Relaxed structures from a DFT study of these cases:
- C on O's site with added H near the interface of amorphous SiO2 on amorphous InGaZnO4 (model 2)
- C on O's site near the interface of amorphous SiO2 on amorphous InGaZnO4 (model 2)

They can include metastable forms and reference structures, such as a clean host or a free molecule. Learned potentials proposed many of the starting structures, and made any amorphous part.

A periodic cell (CGa20HIn20O149Si35Zn20, charge +4, net moment 1 μB), relaxed in r2SCAN:
246
Lattice="11 0 0 0 11 0 0 0 26.7144" pbc="T T T"
O 4.705 3.249 0.028
In 8.36 5.824 0.042
In 0.003 9.096 0.082
Zn 8.992 1.284 0.216
O 6.969 1.542 0.189
O 3.515 9.109 0.163
Zn 10.742 3.598 0.551
O 7.201 4.033 0.572
Zn 5.844 0.206 0.848
O 6.681 6.948 0.759
O 6.753 9.528 0.901
O 9.689 10.666 1.046
Ga 2.535 10.573 1.083
Zn 2.651 7.626 1.227
O 9.738 7.952 1.347
Zn 2.325 2.602 1.692
O 3.919 6.28 1.704
O 4.216 0.127 1.763
O 9.587 2.512 1.839
O 1.44 9.247 1.83
O 1.023 4.16 1.967
O 9.073 5.425 2.071
O 1.587 0.898 2.165
Zn 10.693 6.632 2.318
In 8.405 9.268 2.269
Zn 10.555 0.781 2.47
In 7.879 3.52 2.558
In 5.686 6.704 2.58
O 1.45 6.906 2.967
O 3.338 3.308 3.139
In 2.764 5.292 3.138
O 6.598 2.091 3.365
Ga 4.577 10.293 3.393
O 7.423 7.697 3.455
O 8.989 10.886 3.5
O 6.737 5.137 3.629
Ga 1.614 8.655 3.634
In 10.991 3.61 3.669
O 3.525 8.812 3.743
Ga 8.48 6.066 3.803
O 6.384 10.237 3.756
Zn 4.804 2.434 3.951
Zn 1.925 0.87 4.225
O 0.148 1.661 4.256
O 3.865 0.648 4.445
Ga 7.307 0.752 4.424
O 9.132 4.142 4.377
O 10.019 6.847 4.432
O 4.393 6.279 4.46
O 0.883 10.05 4.648
O 1.46 4.698 5.016
Zn 6.897 8.709 5.122
Zn 10.056 0.053 5.172
Ga 5.744 5.204 5.296
Ga 3.699 7.74 5.474
O 8.641 1.364 5.614
O 4.61 3.667 5.59
O 1.768 7.819 5.59
Ga 2.755 3.677 5.933
In 0.245 6.337 6.031
O 5.045 9.01 5.979
O 8.405 9.582 6.031
O 6.652 6.822 6.15
O 6.187 0.989 6.161
O 2.383 1.865 6.254
In 9 3.314 6.346
In 4.348 0.016 6.397
O 7.056 4.32 6.38
Ga 1.094 9.51 6.482
O 10.973 0.022 6.942
Zn 6.068 2.774 7.088
O 9.537 5.398 7.101
O 3.928 6.769 7.143
O 2.692 9.956 7.243
Zn 7.842 0.502 7.259
Ga 0.852 1.578 7.308
Ga 7.724 5.873 7.325
O 10.821 3.079 7.372
Zn 5.562 7.762 7.53
O 10.903 8.447 7.612
Ga 9.091 8.912 7.556
O 2.713 4.129 7.723
O 7.93 2.379 8.069
O 1.033 6.19 8.233
Ga 2.885 5.865 8.298
Zn 3.348 2.406 8.39
O 4.444 0.645 8.46
O 8.291 7.497 8.462
Zn 10.875 4.612 8.569
O 8.401 10.257 8.702
O 5.22 3.107 8.796
O 1.679 1.552 8.996
O 6.864 5.524 9.011
O 5.428 8.845 9.043
In 3.557 9.802 9.12
Ga 0.602 7.808 9.306
O 2.482 8.002 9.665
Ga 8.44 2.811 9.762
Ga 5.449 4.592 9.881
Ga 8.434 6.238 9.912
Zn 9.837 10.822 9.941
O 9.279 4.525 10.009
O 3.782 5.596 9.993
O 9.9 1.726 10.062
In 7.111 9.176 10.144
In 5.189 1.39 10.289
Ga 0.636 2.27 10.313
O 0.22 9.477 10.435
O 0.993 4.098 10.547
O 10.412 6.92 10.514
O 7.189 2.173 11.007
O 3.531 10.877 10.973
Ga 3.403 7.285 11.148
O 4.307 3.201 11.155
Ga 2.736 4.328 11.349
O 7.86 7.402 11.272
O 6.119 10.711 11.316
O 8.688 10.014 11.415
O 6.376 4.819 11.532
Zn 10.529 5.1 11.602
O 5.101 7.865 11.722
In 1.613 10.41 11.744
O 0.945 1.34 11.812
In 9.831 8.387 11.976
O 2.469 6.061 12.21
In 7.681 0.638 12.447
O 2.77 8.729 12.408
Zn 5.888 3.271 12.466
In 4.608 9.788 12.544
In 6.404 6.531 12.559
O 2.424 3.569 12.994
C 9.796 5.591 13.48
Zn 1.76 7.395 13.451
O 0.336 8.758 13.523
O 6.174 1.822 13.588
O 9.26 6.978 13.64
In 1.181 2.06 13.755
O 1.663 0.008 13.873
O 9.007 0.281 13.902
O 8.765 4.786 14.007
O 10.367 2.822 14.088
O 4.92 5.666 14.114
H 10.646 5.576 14.18
O 5.473 10.441 14.253
In 2.97 4.789 14.499
O 6.858 7.14 14.634
Si 0.945 9.812 14.677
Si 5.457 0.957 14.799
O 3.933 1.487 15.042
Si 9.415 3.623 15.052
Si 8.45 7.434 15.051
O 8.56 9.006 15.105
O 2.189 6.568 15.225
Si 5.441 6.616 15.338
Si 9.198 10.5 15.275
O 1.92 3.109 15.469
O 2.09 9.086 15.54
O 8.182 2.779 15.647
O 4.437 7.856 15.556
O 10.772 10.316 15.625
Si 3.227 2.45 16.134
Si 2.887 7.806 16.09
O 6.216 1.21 16.206
O 4.195 3.804 16.229
O 10.14 4.447 16.268
O 8.826 6.665 16.37
O 8.59 0.245 16.548
Si 7.727 1.594 16.673
O 5.692 5.836 16.708
Si 9.482 5.495 17.327
O 2.899 1.766 17.507
Si 4.95 4.598 17.465
O 2.859 7.711 17.663
O 7.952 2.1 18.187
O 5.989 3.642 18.165
O 8.335 4.764 18.171
O 10.507 6.222 18.309
O 0.592 0.813 18.419
O 3.812 5.048 18.484
Si 1.88 1.769 18.766
Si 7.488 3.532 18.781
O 1.378 3.243 19.199
Si 2.71 8.004 19.266
O 9.802 9.777 19.356
Si 10.788 0.054 19.622
O 3.111 9.524 19.587
O 1.207 7.624 19.672
Si 10.95 6.631 19.829
O 2.822 1.148 19.918
Si 3.943 5.478 20.067
O 3.703 7.063 20.102
O 9.9 1.165 20.416
O 7.484 3.621 20.379
O 5.439 5.225 20.537
Si 1.377 4.013 20.641
O 0.318 5.245 20.595
O 9.819 7.481 20.626
O 0.958 10.513 20.615
Si 2.552 10.692 20.567
Si 9.303 9.016 20.746
O 2.854 4.636 20.899
O 7.709 9.054 21.09
Si 6.532 4.441 21.418
O 1.069 2.903 21.781
Si 9.379 0.651 21.871
O 9.832 10.045 21.947
O 7.759 0.583 21.977
O 3.15 10.694 22.037
O 7.342 5.541 22.244
O 5.743 3.373 22.322
O 5.602 9.965 22.332
Si 7.199 10.065 22.284
O 10.05 1.62 22.973
Si 4.374 10.708 23.062
Si 0.491 2.34 23.175
O 9.605 5.038 23.39
O 8.838 7.466 23.421
O 4.883 1.171 23.506
Si 8.254 5.94 23.511
Si 5.244 2.72 23.68
O 7.757 9.77 23.793
O 1.385 1.283 24.051
O 3.877 3.429 24.247
O 0.501 3.562 24.227
O 0.909 6.099 24.293
Si 8.825 8.732 24.426
O 3.847 9.969 24.394
Si 10.767 4.962 24.476
O 6.405 2.944 24.804
O 3.189 7.394 24.848
O 7.516 5.684 24.9
O 10.235 9.32 24.911
Si 2.012 6.438 25.42
Si 3.978 8.711 25.375
O 5.56 8.367 25.453
Si 1.167 1.322 25.66
Si 3.405 3.596 25.77
O 8.153 8.194 25.84
O 2.677 5.021 25.986
O 10.207 4.98 26.031
O 10.745 1.895 26.199
O 2.333 2.412 26.312
O 1.474 10.861 26.288
Si 6.314 2.997 26.412
Si 6.706 8.283 26.549
O 1.256 7.223 26.628

A periodic cell (CGa20HIn20O149Si35Zn20, charge +2, net moment 1 μB), relaxed in r2SCAN:
246
Lattice="11 0 0 0 11 0 0 0 26.7144" pbc="T T T"
O 4.718 3.25 0.013
In 10.956 9.082 0.038
In 8.413 5.903 0.111
O 3.489 9.098 0.134
Zn 8.998 1.225 0.219
O 6.974 1.559 0.172
Zn 10.72 3.577 0.571
O 7.206 4.063 0.578
O 6.669 6.984 0.742
Zn 5.856 0.255 0.913
O 6.742 9.56 0.89
O 9.696 10.596 0.969
Ga 2.506 10.558 1.069
Zn 2.631 7.619 1.227
O 9.683 7.847 1.259
O 4.191 0.114 1.745
Zn 2.322 2.581 1.709
O 3.918 6.292 1.697
O 9.571 2.485 1.834
O 1.409 9.225 1.81
O 1.016 4.134 1.973
O 1.568 0.88 2.137
O 9.077 5.387 2.1
In 8.439 9.28 2.227
Zn 10.68 6.632 2.338
Zn 10.528 0.742 2.424
In 7.87 3.503 2.562
In 5.685 6.718 2.576
O 1.445 6.89 2.955
O 3.412 3.328 3.059
In 2.773 5.282 3.139
O 6.586 2.053 3.325
O 7.433 7.695 3.435
Ga 4.537 10.294 3.386
O 8.914 10.856 3.518
O 6.723 5.134 3.626
Ga 1.599 8.641 3.627
In 10.981 3.598 3.681
O 3.501 8.802 3.723
O 6.325 10.222 3.744
Ga 8.468 6.054 3.817
Zn 4.807 2.423 3.967
Zn 1.897 0.833 4.17
O 0.179 1.679 4.309
O 3.817 0.654 4.43
Ga 7.34 0.709 4.376
O 9.12 4.138 4.384
O 10.014 6.847 4.424
O 4.384 6.287 4.453
O 0.878 10.041 4.628
O 1.469 4.689 5.012
Zn 10.066 0.123 5.128
Zn 6.87 8.718 5.092
Ga 5.729 5.205 5.295
Ga 3.679 7.739 5.474
O 8.615 1.39 5.609
O 4.588 3.676 5.575
O 1.753 7.812 5.578
Ga 2.746 3.688 5.971
In 0.232 6.336 6.036
O 5.014 9.009 5.971
O 6.154 0.989 6.132
O 6.641 6.817 6.138
O 8.304 9.59 6.084
O 2.435 1.871 6.347
In 4.315 0.026 6.388
In 8.988 3.301 6.356
O 7.037 4.314 6.38
Ga 1.066 9.513 6.471
O 10.96 0.017 6.94
Zn 6.066 2.751 7.079
O 9.521 5.385 7.094
O 3.919 6.768 7.142
Zn 7.817 0.469 7.215
O 2.67 9.939 7.238
Ga 0.847 1.561 7.317
Ga 7.707 5.866 7.324
O 10.824 3.071 7.376
Zn 5.558 7.774 7.513
O 10.875 8.431 7.588
Ga 9.063 8.907 7.56
O 2.706 4.152 7.755
O 7.915 2.361 8.073
O 1.01 6.19 8.225
Ga 2.87 5.894 8.317
Zn 3.332 2.385 8.369
O 4.439 0.614 8.457
O 8.285 7.476 8.465
Zn 10.864 4.608 8.565
O 8.391 10.257 8.714
O 5.202 3.098 8.775
O 1.664 1.539 9.019
O 6.849 5.509 9.013
O 5.418 8.812 9.056
In 3.549 9.775 9.114
Ga 0.584 7.806 9.296
O 2.475 7.956 9.661
Ga 8.429 2.81 9.755
Ga 5.439 4.571 9.883
Ga 8.407 6.228 9.918
Zn 9.835 10.824 9.921
O 9.273 4.525 10.013
O 3.765 5.587 10.019
O 9.887 1.729 10.069
In 7.108 9.185 10.146
In 5.186 1.378 10.269
Ga 0.62 2.274 10.322
O 0.218 9.475 10.41
O 10.425 6.912 10.536
O 0.988 4.101 10.554
O 7.187 2.182 11.015
O 3.523 10.876 10.97
O 4.333 3.202 11.141
Ga 3.391 7.277 11.169
Ga 2.746 4.311 11.314
O 7.869 7.409 11.284
O 6.115 10.709 11.327
O 8.703 10.03 11.427
O 6.382 4.827 11.537
Zn 10.521 5.11 11.596
O 5.079 7.869 11.748
In 1.603 10.425 11.715
O 0.9 1.343 11.832
In 9.835 8.392 11.976
O 2.498 6.037 12.283
In 7.688 0.639 12.434
Zn 5.917 3.254 12.444
O 2.735 8.727 12.402
In 4.59 9.798 12.543
In 6.404 6.545 12.561
O 2.463 3.534 12.958
Zn 1.716 7.419 13.448
C 9.826 5.553 13.505
O 6.205 1.832 13.613
O 0.314 8.782 13.583
O 9.283 6.937 13.679
In 1.226 2.065 13.759
O 1.712 0.014 13.872
O 8.92 0.245 13.959
O 8.815 4.73 14.043
O 4.952 5.705 14.146
O 10.386 2.707 14.197
H 10.688 5.541 14.192
O 5.421 10.456 14.277
In 2.987 4.861 14.388
O 6.884 7.181 14.675
Si 0.961 9.851 14.693
Si 5.457 0.974 14.802
O 3.946 1.552 15.035
Si 9.446 3.578 15.1
Si 8.485 7.405 15.085
O 2.194 6.601 15.23
O 8.663 8.964 15.218
Si 9.211 10.498 15.321
O 1.957 3.218 15.439
Si 5.463 6.664 15.363
O 4.444 7.892 15.58
O 2.084 9.125 15.595
O 10.803 10.416 15.632
O 8.19 2.781 15.72
Si 3.25 2.541 16.106
Si 2.888 7.831 16.095
O 6.211 1.199 16.224
O 4.25 3.851 16.232
O 10.185 4.409 16.309
O 8.817 6.595 16.398
O 8.59 0.228 16.604
Si 7.718 1.573 16.707
O 5.713 5.899 16.748
Si 9.522 5.462 17.352
O 2.883 1.837 17.465
Si 4.978 4.639 17.47
O 2.866 7.716 17.676
O 7.915 2.068 18.233
O 6.026 3.699 18.181
O 8.422 4.72 18.25
O 10.55 6.234 18.304
O 0.601 0.843 18.392
O 3.831 5.055 18.5
Si 1.885 1.807 18.729
Si 7.507 3.519 18.815
O 1.372 3.267 19.198
Si 2.731 8.012 19.273
O 9.831 9.795 19.324
Si 10.805 0.081 19.597
O 3.133 9.534 19.596
O 1.233 7.631 19.703
Si 10.967 6.644 19.829
O 2.846 1.171 19.858
Si 3.951 5.484 20.079
O 3.73 7.073 20.109
O 9.911 1.188 20.386
O 7.477 3.598 20.414
Si 2.577 10.732 20.541
Si 1.372 4.025 20.645
O 5.435 5.212 20.576
O 0.311 5.257 20.606
O 9.824 7.503 20.598
O 0.982 10.553 20.591
Si 9.313 9.039 20.711
O 2.845 4.657 20.903
O 7.716 9.084 21.041
Si 6.508 4.394 21.453
Si 9.381 0.671 21.838
O 1.072 2.904 21.773
O 7.76 0.603 21.923
O 9.843 10.069 21.903
O 3.187 10.784 22.003
O 5.701 3.296 22.305
O 7.293 5.468 22.326
O 5.611 9.975 22.306
Si 7.209 10.084 22.251
O 10.043 1.633 22.946
Si 4.383 10.703 23.061
Si 0.488 2.343 23.171
O 9.6 5.057 23.405
O 8.747 7.466 23.373
O 4.918 1.129 23.591
Si 8.232 5.93 23.555
Si 5.246 2.694 23.706
O 7.795 9.808 23.745
O 1.378 1.283 24.037
O 3.871 3.403 24.244
O 0.49 3.564 24.213
O 0.919 6.084 24.281
O 3.798 9.908 24.326
Si 8.826 8.728 24.388
Si 10.764 4.963 24.491
O 6.42 2.982 24.797
O 3.209 7.353 24.836
O 10.276 9.22 24.822
O 7.553 5.701 24.972
Si 2.016 6.421 25.416
O 5.554 8.4 25.43
Si 3.964 8.693 25.359
Si 1.166 1.316 25.654
Si 3.407 3.578 25.775
O 8.13 8.255 25.806
O 2.677 5.002 25.978
O 10.221 4.976 26.043
O 10.744 1.892 26.181
O 2.339 2.396 26.3
O 1.477 10.849 26.253
Si 6.336 3.025 26.414
Si 6.694 8.322 26.537
O 1.259 7.213 26.607

A periodic cell (CGa20HIn20O149Si35Zn20, net moment 1 μB), relaxed in r2SCAN:
246
Lattice="11 0 0 0 11 0 0 0 26.7144" pbc="T T T"
In 8.419 5.81 0.105
In 10.995 9.032 0.055
O 3.518 9.054 0.145
Zn 9.03 1.163 0.248
O 6.999 1.465 0.158
O 7.252 3.968 0.54
Zn 10.737 3.516 0.604
O 6.714 6.925 0.736
O 6.8 9.501 0.901
Zn 5.909 0.197 1.001
O 9.748 10.541 0.995
Ga 2.545 10.511 1.111
Zn 2.665 7.562 1.239
O 9.724 7.795 1.266
Zn 2.361 2.522 1.731
O 3.965 6.24 1.669
O 4.233 0.05 1.791
O 9.558 2.417 1.806
O 1.439 9.165 1.817
O 1.037 4.059 2
O 9.095 5.325 2.102
O 1.624 0.83 2.17
In 8.49 9.227 2.257
Zn 10.71 6.572 2.351
Zn 10.566 0.706 2.461
In 7.897 3.444 2.585
In 5.728 6.656 2.58
O 3.559 3.317 2.933
O 1.494 6.824 2.942
In 2.843 5.225 3.154
O 6.612 1.988 3.335
O 7.484 7.644 3.437
Ga 4.572 10.264 3.459
O 8.938 10.808 3.545
O 6.762 5.067 3.633
Ga 1.639 8.584 3.645
In 0.033 3.579 3.748
O 3.548 8.753 3.69
Ga 8.498 5.984 3.844
O 6.373 10.194 3.757
Zn 4.831 2.385 3.994
Zn 1.906 0.813 4.288
O 0.15 1.623 4.253
Ga 7.366 0.678 4.433
O 9.15 4.076 4.417
O 4.45 6.248 4.386
O 10.076 6.761 4.408
O 3.858 0.625 4.487
O 0.909 10 4.628
O 1.551 4.599 5.032
Zn 6.924 8.693 5.101
Zn 10.07 0.077 5.165
Ga 5.737 5.146 5.326
Ga 3.747 7.709 5.429
O 1.822 7.78 5.529
O 4.579 3.627 5.564
O 8.636 1.363 5.651
O 5.046 9.013 5.95
In 0.3 6.285 6.037
Ga 2.773 3.567 6.08
O 6.709 6.758 6.065
O 8.336 9.582 6.121
O 6.176 0.964 6.215
O 2.312 1.774 6.265
O 7.043 4.24 6.411
In 4.315 0.059 6.495
In 9.047 3.253 6.451
Ga 1.089 9.474 6.475
O 10.973 10.97 6.938
O 4.087 6.626 6.973
O 9.573 5.315 7.078
O 2.7 9.878 7.248
Zn 7.852 0.376 7.29
Zn 6.146 2.695 7.254
Ga 7.772 5.834 7.286
Ga 0.846 1.501 7.427
O 10.873 3.056 7.539
Zn 5.631 7.755 7.459
O 10.893 8.351 7.519
Ga 9.06 8.847 7.615
O 2.877 4.024 7.85
O 1.24 6.106 7.964
O 8.008 2.23 8.137
Ga 3.062 5.848 8.243
O 8.236 7.4 8.373
O 4.415 0.628 8.572
Zn 0 4.656 8.717
O 8.314 10.103 8.817
Zn 3.297 2.423 8.851
O 5.421 3.06 9.008
O 7.114 5.318 9.003
O 5.4 8.729 9.022
O 1.629 1.319 9.097
Ga 0.644 7.647 9.197
In 3.546 9.717 9.15
O 2.511 7.826 9.603
O 4.143 5.769 9.766
Ga 8.667 6.043 9.824
Ga 8.516 2.561 9.853
Ga 5.633 4.656 9.89
O 10.514 6.346 9.858
O 9.924 1.406 10.139
Zn 9.69 10.518 10.139
O 9.194 4.213 10.347
In 6.96 8.91 10.334
In 5.261 1.375 10.412
Ga 0.635 1.955 10.491
O 0.067 9.106 10.465
O 3.645 2.667 10.817
O 0.958 3.776 10.761
O 3.357 10.59 11.017
Ga 3.683 7.101 11.088
O 7.27 2.032 11.154
O 8.036 7.139 11.175
O 5.944 10.605 11.319
Ga 2.644 3.926 11.611
O 8.545 9.762 11.617
O 5.962 4.767 11.706
In 1.494 10.088 11.747
Zn 10.441 4.64 11.828
O 5.343 7.856 11.794
O 0.855 1.083 12.087
O 2.95 5.703 12.175
In 9.718 8.112 12.26
O 2.756 8.295 12.319
In 7.432 0.329 12.593
Zn 6.929 3.384 12.641
In 4.37 9.687 12.706
In 6.756 6.411 12.754
C 10.727 6.197 12.936
Zn 1.447 7.151 13.13
O 2.532 3.457 13.393
O 0.324 9.17 13.384
O 6.151 1.91 13.58
O 10.21 3.291 13.664
O 8 4.686 13.659
O 8.213 7.589 13.828
O 2.452 10.584 13.811
O 8.885 0.583 13.939
In 0.922 2.104 13.886
H 10.459 6.073 13.989
O 5.621 10.52 14.133
In 3.442 5.117 14.21
O 5.271 6.261 14.352
Si 1.174 9.96 14.548
Si 9.101 3.967 14.645
Si 5.569 1.011 14.801
O 2.177 6.572 15.047
O 0.157 0.134 15.077
O 4.103 1.528 15.25
Si 9.517 10.925 15.229
Si 8.204 8.058 15.379
O 8.22 2.946 15.543
O 9.104 9.384 15.452
O 4.061 8.269 15.612
O 1.622 2.541 15.722
Si 5.323 7.252 15.669
O 9.849 4.883 15.799
O 6.625 8.172 15.759
O 1.499 9.001 15.8
Si 2.553 7.812 16.046
O 6.519 1.07 16.123
Si 3.141 2.461 16.134
O 3.889 4.016 16.123
O 8.794 7.085 16.501
O 9.118 0.692 16.588
Si 7.911 1.76 16.584
O 5.143 6.226 16.913
Si 9.395 5.728 17.112
Si 4.668 4.764 17.403
O 2.583 7.515 17.62
O 3.156 2.009 17.671
O 5.912 3.891 17.867
O 8.282 4.949 17.98
O 7.881 2.312 18.099
O 10.557 6.145 18.159
O 0.747 0.803 18.395
Si 7.371 3.761 18.569
O 3.645 4.876 18.624
Si 2.01 1.798 18.782
Si 2.581 7.932 19.185
O 9.868 9.789 19.247
O 1.379 3.205 19.264
O 2.995 9.471 19.442
Si 10.857 0.067 19.551
Si 10.856 6.554 19.709
O 1.123 7.549 19.744
O 2.891 1.1 19.953
O 3.641 7.061 20.021
Si 3.803 5.469 20.134
O 7.334 3.822 20.175
O 9.933 1.151 20.347
O 9.687 7.438 20.423
O 0.136 5.171 20.527
Si 2.564 10.622 20.511
Si 9.292 9.003 20.594
O 0.966 10.52 20.613
Si 1.263 4.006 20.667
O 5.263 5.26 20.718
O 2.67 4.741 21.016
O 7.7 9.066 20.956
Si 6.467 4.444 21.394
Si 9.4 0.603 21.787
O 1 2.88 21.798
O 9.828 9.991 21.825
O 7.777 0.556 21.886
O 3.203 10.508 21.961
Si 7.245 10.03 22.215
O 5.812 3.254 22.263
O 7.327 5.457 22.278
O 5.654 9.893 22.314
O 10.047 1.524 22.94
Si 4.398 10.613 23.02
Si 0.469 2.271 23.19
O 4.872 1.1 23.423
O 9.621 4.998 23.406
O 8.798 7.412 23.36
Si 8.257 5.883 23.53
Si 5.288 2.636 23.638
O 7.852 9.751 23.701
O 1.388 1.22 24.036
O 3.934 3.366 24.205
O 0.471 3.484 24.241
O 0.946 6.01 24.284
Si 8.87 8.676 24.374
O 3.865 9.896 24.354
Si 10.779 4.902 24.504
O 6.455 2.842 24.758
O 3.226 7.336 24.819
O 10.315 9.167 24.827
O 7.568 5.647 24.942
Si 2.056 6.374 25.405
O 5.583 8.344 25.448
Si 3.997 8.659 25.373
Si 1.208 1.264 25.663
Si 3.459 3.525 25.74
O 8.159 8.207 25.784
O 2.74 4.956 25.939
O 10.239 4.919 26.054
O 10.788 1.831 26.2
O 2.384 2.353 26.268
O 1.531 10.804 26.27
Si 6.377 2.927 26.381
Si 6.739 8.271 26.543
O 1.299 7.156 26.6
O 4.768 3.186 26.682

A periodic cell (CGa20HIn20O149Si35Zn20, charge -1), relaxed in r2SCAN:
246
Lattice="11 0 0 0 11 0 0 0 26.7144" pbc="T T T"
In 8.407 5.801 0.118
In 10.982 9.028 0.066
Zn 9.015 1.151 0.241
O 6.977 1.459 0.159
O 3.507 9.043 0.157
Zn 10.713 3.508 0.629
O 7.231 3.967 0.557
O 6.708 6.925 0.748
O 6.794 9.503 0.907
Zn 5.909 0.203 1.05
O 9.736 10.535 0.992
Ga 2.533 10.512 1.116
Zn 2.651 7.552 1.249
O 9.711 7.79 1.278
Zn 2.339 2.532 1.748
O 3.956 6.23 1.675
O 4.218 0.04 1.804
O 9.519 2.396 1.781
O 1.421 9.167 1.813
O 1.009 4.055 2.024
O 9.081 5.317 2.102
O 1.613 0.834 2.164
In 8.478 9.225 2.274
Zn 10.695 6.561 2.367
Zn 10.553 0.721 2.459
In 7.887 3.427 2.6
In 5.714 6.65 2.592
O 3.555 3.325 2.93
O 1.488 6.825 2.925
In 2.84 5.232 3.186
O 6.589 1.976 3.343
O 7.469 7.632 3.45
Ga 4.557 10.252 3.475
O 8.93 10.818 3.536
O 6.747 5.058 3.637
Ga 1.621 8.579 3.644
O 3.528 8.743 3.687
O 6.364 10.185 3.74
In 0.058 3.612 3.818
Ga 8.486 5.972 3.848
Zn 4.807 2.385 4.018
O 0.147 1.634 4.24
Zn 1.906 0.827 4.296
Ga 7.347 0.664 4.447
O 9.134 4.062 4.402
O 4.434 6.252 4.396
O 10.071 6.731 4.407
O 3.856 0.617 4.499
O 0.907 10.01 4.612
O 1.551 4.638 5.061
Zn 6.889 8.672 5.113
Zn 10.067 0.083 5.158
Ga 5.719 5.135 5.331
Ga 3.718 7.711 5.443
O 1.794 7.773 5.523
O 8.63 1.356 5.645
O 4.55 3.643 5.568
O 5.032 9.01 5.939
Ga 2.759 3.614 6.135
In 0.236 6.337 6.124
O 6.646 6.723 6.096
O 8.324 9.567 6.072
O 6.183 0.955 6.221
O 2.338 1.801 6.255
In 9.038 3.254 6.433
O 7.027 4.211 6.399
In 4.313 0.06 6.52
Ga 1.078 9.482 6.459
O 10.983 10.978 6.923
O 3.995 6.66 6.998
O 9.539 5.316 7.076
O 2.689 9.871 7.243
Zn 7.878 0.387 7.298
Zn 6.167 2.673 7.282
Ga 7.731 5.793 7.308
Ga 0.882 1.491 7.416
O 10.905 3.043 7.409
O 10.857 8.311 7.403
Zn 5.575 7.745 7.487
Ga 9.031 8.825 7.571
O 2.836 4.107 7.891
O 8.047 2.257 8.133
O 1.092 6.082 8.129
Ga 2.991 5.956 8.344
O 8.157 7.401 8.327
O 4.409 0.626 8.577
Zn 0.047 4.501 8.722
O 8.369 10.119 8.765
Zn 3.343 2.501 8.877
O 5.418 3.048 9.011
O 7.205 5.218 9.041
O 5.399 8.777 9.02
O 1.67 1.427 9.078
Ga 0.663 7.804 9.199
In 3.504 9.723 9.173
O 2.579 7.724 9.517
Ga 8.605 2.669 9.824
O 4.233 5.789 9.752
Ga 8.705 6.159 9.813
Ga 5.676 4.638 9.916
O 0.526 9.569 9.986
Zn 9.829 10.53 10.014
O 9.97 1.47 10.146
O 9.49 4.343 10.107
O 10.332 7.008 10.131
In 6.987 8.918 10.325
In 5.274 1.336 10.436
Ga 0.688 1.997 10.509
O 1.051 3.826 10.748
O 3.697 2.648 10.851
O 7.366 2.128 11.122
Ga 3.744 7.089 11.092
O 3.47 10.605 11.05
O 7.845 7.107 11.152
O 6.077 10.625 11.32
O 8.709 9.719 11.499
Ga 2.719 3.912 11.658
O 5.961 4.728 11.736
In 1.541 10.15 11.736
Zn 10.584 4.752 11.849
O 5.32 7.891 11.829
O 0.944 1.158 12.102
O 3.115 5.665 12.19
In 9.634 7.956 12.304
O 2.725 8.272 12.25
In 7.636 0.363 12.459
Zn 6.925 3.37 12.699
In 6.688 6.406 12.787
In 4.372 9.65 12.758
C 10.735 6.277 12.992
Zn 1.475 7.024 12.986
O 0.261 9.316 13.249
O 2.544 3.455 13.43
O 6.216 1.801 13.521
O 10.2 3.287 13.673
O 7.982 4.702 13.687
O 2.479 10.532 13.822
O 8.924 0.581 13.95
In 0.913 2.128 13.924
O 7.994 7.704 13.852
H 10.483 6.117 14.04
O 5.593 10.442 14.192
In 3.441 5.117 14.259
O 5.265 6.287 14.423
Si 1.146 9.921 14.48
Si 9.105 3.988 14.648
Si 5.613 0.949 14.773
O 0.184 0.108 15.106
O 4.165 1.538 15.226
O 2.209 6.455 15.197
Si 9.543 10.913 15.243
Si 8.115 8.098 15.41
O 8.21 2.963 15.543
O 9.068 9.393 15.495
O 4.01 8.287 15.64
Si 5.282 7.287 15.733
O 1.408 8.896 15.698
O 1.661 2.5 15.754
O 9.865 4.864 15.826
O 6.573 8.209 15.928
O 6.557 1.044 16.104
Si 3.189 2.427 16.133
O 3.918 3.985 16.15
Si 2.509 7.781 16.059
O 8.757 7.062 16.456
O 9.156 0.722 16.587
Si 7.928 1.765 16.571
O 5.077 6.25 16.971
Si 9.394 5.745 17.101
Si 4.657 4.765 17.422
O 3.196 1.96 17.675
O 2.525 7.603 17.658
O 5.925 3.927 17.887
O 8.315 4.958 18.013
O 7.876 2.318 18.092
O 10.55 6.208 18.148
O 0.764 0.788 18.409
Si 7.385 3.771 18.57
O 3.63 4.841 18.648
Si 2.033 1.787 18.774
Si 2.564 7.947 19.224
O 1.392 3.194 19.25
O 9.883 9.784 19.262
O 2.992 9.475 19.524
Si 10.86 0.072 19.563
Si 10.845 6.562 19.708
O 1.119 7.546 19.811
O 2.896 1.112 19.976
O 3.638 7.053 20.021
Si 3.787 5.46 20.143
O 7.333 3.822 20.182
O 9.913 1.15 20.343
O 9.672 7.435 20.437
O 0.111 5.153 20.493
Si 1.248 3.999 20.648
Si 9.286 9.002 20.601
Si 2.555 10.648 20.557
O 5.24 5.244 20.745
O 0.956 10.556 20.657
O 2.64 4.748 21.026
O 7.691 9.071 20.958
Si 6.46 4.436 21.397
Si 9.387 0.605 21.787
O 0.977 2.875 21.784
O 9.812 9.993 21.835
O 7.764 0.558 21.891
O 3.186 10.556 22.013
Si 7.234 10.032 22.217
O 5.82 3.239 22.27
O 7.312 5.454 22.289
O 5.64 9.898 22.316
O 10.033 1.528 22.939
Si 4.401 10.623 23.049
Si 0.458 2.272 23.182
O 9.608 4.998 23.414
O 8.783 7.411 23.365
O 4.897 1.097 23.469
Si 8.243 5.882 23.539
Si 5.296 2.641 23.653
O 7.837 9.749 23.705
O 1.375 1.221 24.032
O 3.934 3.368 24.207
O 0.466 3.487 24.231
O 0.931 6.01 24.288
Si 8.858 8.675 24.38
O 3.871 9.895 24.377
Si 10.768 4.898 24.51
O 6.459 2.865 24.772
O 3.214 7.337 24.819
O 10.304 9.163 24.831
O 7.559 5.65 24.953
Si 2.044 6.374 25.407
Si 3.99 8.652 25.388
O 5.574 8.327 25.461
Si 1.198 1.265 25.662
Si 3.448 3.524 25.741
O 8.148 8.209 25.79
O 2.732 4.957 25.935
O 10.229 4.907 26.059
O 10.777 1.831 26.194
O 2.37 2.358 26.262
O 1.529 10.806 26.265
Si 6.364 2.926 26.395
O 1.288 7.155 26.601
Si 6.732 8.271 26.556
O 4.753 3.183 26.684
